Computed values

PBEsol + non-self-consistent spin-orbit coupling on rescaled r2SCAN geometries predicts that a free-standing (111) slab, 3.12 nm thick, of purple plague (Fm-3m, No. 225) (atomic layers: 27, termination: Al on Au (both faces), unrelaxed first interlayer spacing: 0.87 Å, temperature: 300 K, current direction: [10-1]) (remark: not checked against measurements) has a ballistic conductance per width of 22.7 G₀/nm, a ballistic conductance per cross-sectional area of 0.564 ×10¹⁵ S/m², a ratio to the bulk's ballistic conductance per area of 0.847 and a ratio to the bulk's conductivity (at the same constant relaxation time) of 0.616.
RPBE on rescaled r2SCAN geometries predicts that a free-standing 0.65 nm thick (11-20) film of MoP (P-6m2) (4 atomic layers, with 5.6 F atoms/nm² adsorbed in an ordered layer on the top face, 300 K, current along [0001]) (remark: not checked against measurements; very sensitive to the Fermi level) has a ballistic conductance per width of 5.91 G₀/nm, a ballistic conductance per cross-sectional area of 0.703 ×10¹⁵ S/m², a ratio to the bulk's ballistic conductance per area of 0.954, a ratio to the bulk's conductivity (at the same constant relaxation time) of 0.600 and a ratio to the clean film's ballistic conductance (along the same crystal direction) of 1.09.
RPBE on rescaled r2SCAN geometries predicts that a free-standing (111) slab, 1.77 nm thick, of cobalt monosilicide (P2_13, No. 198) (28-atomic-layer slab, asymmetrically terminated, top ending in Co and truncated 0.71 Å above the next Si layer, 300 K, J ∥ [1-21]) (remark: not checked against measurements; functionals differ widely on its moments) has a ballistic conductance per width of 2.97 G₀/nm, a ballistic conductance per cross-sectional area of 0.128 ×10¹⁵ S/m², a ratio to the bulk's ballistic conductance per area of 1.68, a ratio to the bulk's conductivity (at the same constant relaxation time) of 1.23 and a share of the ballistic conductance in the majority spin channel of 33 %.
PBEsol on rescaled r2SCAN geometries predicts that a free-standing (010) slab, 0.37 nm thick, of dinickel silicide (Pnma, No. 62) (conduction along [001] at 300 K, 2 atomic planes thick) (remark: not checked against measurements) has a ballistic conductance per width of 5.14 G₀/nm, a ballistic conductance per cross-sectional area of 1.08 ×10¹⁵ S/m², a ratio to the bulk's ballistic conductance per area of 1.76 and a ratio to the bulk's conductivity (at the same constant relaxation time) of 1.46.
PBEsol on rescaled r2SCAN geometries predicts that a free-standing 1.13 nm thick (10-11) film of TaSi2 (P6222) (29 atomic layers, both faces Si-terminated and cut 0.67 Å above the next Si layer, 300 K, current along [1-210]) (remark: not checked against measurements) has a ballistic conductance per width of 3.67 G₀/nm, a ballistic conductance per cross-sectional area of 0.253 ×10¹⁵ S/m², a ratio to the bulk's ballistic conductance per area of 0.676 and a ratio to the bulk's conductivity (at the same constant relaxation time) of 0.329.
PBEsol on rescaled r2SCAN geometries gives a free-standing 1.43 nm thick (001) film of Ru2Al3 (I4/mmm) (10 atomic layers, both faces Al-terminated and cut 1.26 Å above the next Ru layer, 300 K, current along [010]) (remark: not checked against measurements) a ballistic conductance per width (Fermi level shifted by -0.2 eV) of 10.3 G₀/nm, a ballistic conductance per width (Fermi level shifted by -0.1 eV) of 9.58 G₀/nm, a ballistic conductance per width (Fermi level shifted by +0.1 eV) of 8.63 G₀/nm and a ballistic conductance per width (Fermi level shifted by +0.2 eV) of 8.17 G₀/nm.
r2SCAN gives a free-standing (110) slab, 0.47 nm thick, of tantalum nitride (Fm-3m, No. 225) (conduction along [1-10] at 300 K, 3 atomic planes thick) (remark: not checked against measurements; magnetic here, unlike the bulk, perhaps spuriously; functionals differ widely on its moments; another spin state competes) a ballistic conductance per width of 7.08 G₀/nm, a ballistic conductance per cross-sectional area of 1.17 ×10¹⁵ S/m², a ratio to the bulk's ballistic conductance per area of 0.713, a ratio to the bulk's conductivity (at the same constant relaxation time) of 0.504 and a share of the ballistic conductance in the majority spin channel of 43 %.
r2SCAN predicts that a free-standing 1.58 nm thick (010) film of TiSi2 (Cmcm) (11 atomic layers, both faces Si-terminated and cut 1.99 Å above the next Ti layer, 300 K, current along [100]) (remark: not checked against measurements) has a ballistic conductance per width of 10.4 G₀/nm, a ballistic conductance per cross-sectional area of 0.512 ×10¹⁵ S/m², a ratio to the bulk's ballistic conductance per area of 1.41 and a ratio to the bulk's conductivity (at the same constant relaxation time) of 1.50.
RPBE on rescaled r2SCAN geometries gives a free-standing 1.87 nm thick (110) film of OsSi (Pm-3m) (9 atomic layers, 300 K, current along [001]) (remark: not checked against measurements) a ballistic conductance per width of 15.8 G₀/nm, a ballistic conductance per cross-sectional area of 0.646 ×10¹⁵ S/m², a ratio to the bulk's ballistic conductance per area of 1.42 and a ratio to the bulk's conductivity (at the same constant relaxation time) of 0.886.
RPBE on rescaled r2SCAN geometries gives a free-standing (10-10) slab, 0.76 nm thick, of Ni2Al3 (P-3m1, No. 164) (conduction along [0001] at 300 K, 7 layers of atoms, each face ending in aluminum) (remark: not checked against measurements) a ballistic conductance per width (Fermi level shifted by -0.2 eV) of 3.41 G₀/nm, a ballistic conductance per width (Fermi level shifted by -0.1 eV) of 3.12 G₀/nm, a ballistic conductance per width (Fermi level shifted by +0.1 eV) of 3.49 G₀/nm and a ballistic conductance per width (Fermi level shifted by +0.2 eV) of 3.72 G₀/nm.
PBEsol on rescaled r2SCAN geometries gives a free-standing 0.21 nm thick (11-20) film of Pd2Al3 (P-3m1) (1 atomic layer, 300 K, current along [1-100]) (remark: not checked against measurements) a ballistic conductance per width (Fermi level shifted by -0.2 eV) of 2.53 G₀/nm, a ballistic conductance per width (Fermi level shifted by -0.1 eV) of 2.68 G₀/nm, a ballistic conductance per width (Fermi level shifted by +0.1 eV) of 2.98 G₀/nm and a ballistic conductance per width (Fermi level shifted by +0.2 eV) of 2.86 G₀/nm.
PBEsol on rescaled r2SCAN geometries gives a free-standing (110) slab, 3.11 nm thick, of copper dialuminide (I4/mcm, No. 140) (atomic layers: 29, termination: Al on both faces, as-cut spacing to next Al layer: 1.35 Å, adsorbate: ordered N on top face, coverage: 4.9 atoms/nm², temperature: 300 K, transport direction: [001]) (remark: not checked against measurements) a ballistic conductance per width (Fermi level shifted by -0.2 eV) of 25.8 G₀/nm, a ballistic conductance per width (Fermi level shifted by -0.1 eV) of 25.1 G₀/nm, a ballistic conductance per width (Fermi level shifted by +0.1 eV) of 25.5 G₀/nm and a ballistic conductance per width (Fermi level shifted by +0.2 eV) of 26.3 G₀/nm.
RPBE on rescaled r2SCAN geometries predicts that a free-standing 1.16 nm thick (101) film of Al3Hf (I4/mmm) (D022 structure, 13 atomic layers, both faces Al-terminated and cut 0.90 Å above the next Al layer, 300 K, current along [1-1-1]) (remark: not checked against measurements; partly reconstructed from the ideal cut) has a ballistic conductance per width of 5.07 G₀/nm, a ballistic conductance per cross-sectional area of 0.333 ×10¹⁵ S/m², a ratio to the bulk's ballistic conductance per area of 0.703 and a ratio to the bulk's conductivity (at the same constant relaxation time) of 0.560.
PBEsol + non-self-consistent spin-orbit coupling on rescaled r2SCAN geometries predicts that a free-standing (111) slab, 0.39 nm thick, of tantalum carbide (Fm-3m, No. 225) (conduction along [10-1] at 300 K, 3 layers of atoms, each face ending in tantalum) (remark: not checked against measurements) has a ballistic conductance per width (Fermi level shifted by -0.2 eV) of 5.71 G₀/nm, a ballistic conductance per width (Fermi level shifted by -0.1 eV) of 4.97 G₀/nm, a ballistic conductance per width (Fermi level shifted by +0.1 eV) of 4.55 G₀/nm and a ballistic conductance per width (Fermi level shifted by +0.2 eV) of 4.23 G₀/nm.
RPBE on rescaled r2SCAN geometries predicts that a free-standing 1.17 nm thick (001) film of MoSi2 (I4/mmm) (9 atomic layers, both faces Si-terminated and cut 1.29 Å above the next Mo layer, with 9.7 N atoms/nm² adsorbed in an ordered layer on the top face, 300 K, current along [110]) (remark: not checked against measurements) has a ballistic conductance per width (Fermi level shifted by -0.2 eV) of 4.72 G₀/nm, a ballistic conductance per width (Fermi level shifted by -0.1 eV) of 5.48 G₀/nm, a ballistic conductance per width (Fermi level shifted by +0.1 eV) of 7.29 G₀/nm and a ballistic conductance per width (Fermi level shifted by +0.2 eV) of 7.81 G₀/nm.
RPBE on rescaled r2SCAN geometries gives a free-standing (100) slab, 1.18 nm thick, of Mo3Al (Pm-3n, No. 223) (9 atomic planes, Al/Mo termination top and bottom, 300 K, I ∥ less conductive in-plane <100> axis) (remark: not checked against measurements) a ballistic conductance per width (Fermi level shifted by -0.2 eV) of 9.70 G₀/nm, a ballistic conductance per width (Fermi level shifted by -0.1 eV) of 9.47 G₀/nm, a ballistic conductance per width (Fermi level shifted by +0.1 eV) of 8.18 G₀/nm and a ballistic conductance per width (Fermi level shifted by +0.2 eV) of 8.83 G₀/nm.